DFT results

Formula, Space group, Case, Functional, Cubic forces at classical thermal displacements percent of harmonic, Four phonon percent of heat carrying phonons scattering, Tunnelling percent of conductivity
Ba₂LaMnSe₅, Cmc2₁, at T = 300 K, r²SCAN+rVV10, 22, 8, 13
BeZnGe₂As₄, I4̄2m, at T = 600 K, DFT (r2SCAN), 23, 15, 1
Fe₆Ga₅, C2/m, at T = 600 K, DFT (r2SCAN), 24, 13, 42
Nd₃MnGaS₇, P6₃, at T = 600 K, DFT (r2SCAN), 25, 8, 27
ordered Cd₀.₇₅Zn₀.₂₅O, P4̄3m, at T = 300 K, DFT (r2SCAN), 24, 16, 3
Li₂ThP₂, P3̄m1, at T = 300 K, DFT (r2SCAN), 18, 4, 2
alpha-SrGe(PO₄)₂, -, at T = 600 K, DFT (r2SCAN), 18, 18, 29
GaSe₂, P1̄, at T = 600 K, r²SCAN+rVV10, 27, 24, 5
Cu₂MgF₆, Pnnm, at T = 300 K, DFT (r2SCAN), 21, 9, 11
ScSnNbO₆, P4₂nm, at T = 600 K, DFT (r2SCAN), 20, 9, 16
Sr₂Cr₃O₈, P1̄, at T = 600 K, r²SCAN+U, 21, 8, 14
SrAl₂(P₂O₇)₂, P1̄, at T = 600 K, DFT (r2SCAN), 17, 15, 30
Mg₃NiO₄, Pm3̄m, at T = 600 K, r²SCAN+U, 21, 12, 5
RbCu₃Se₂, P3̄m1, at T = 300 K, r²SCAN+rVV10, 26, 16, 17
Ba2Mg2As2O, C2/m, at 300 K, DFT (r2SCAN), 18, 18, 6
Sr₂GaNbO₆, C2/m, at T = 300 K, DFT (r2SCAN), 13, 15, 14